We ran DFT-r2SCAN on Ir2Pd (space group #164) and found that its bulk modulus B is 303 GPa.